We ran DFT-PBEsol on monoclinic TaNb3O8 (C2/m) (at a pressure of 15 GPa) and found that its unit cell dimension a is 9.895 Å, its b-axis lattice constant is 5.639 Å, its cell parameter along the c axis is 4.668 Å, its density is 7.494 g/cm3, its average nearest-neighbour interatomic distance is 1.970 Å and its d_min(O–first shell) is 1.964 Å.